First-principles data

Compound, Space group, Functional, Average nearest-neighbor distance at the 4-coordinate Hf site [angstrom]
HfSi2N4, Cc, DFT (PBEsol), 2.093
GeHf2N4, #11, DFT-LDA, 2.040